DFT results

Calculations on Pd solute at the Σ9 (111)/(-1-15)[1-10] asymmetric tilt GB in fcc Cu (Cu-site substitution at the loosest site, GB area per solute 1.00 nm²) with r2SCAN meta-GGA (remark: this method missed its lab check) yield a segregation energy from a substitutional site in bulk Cu (negative if bound) of -0.26 eV.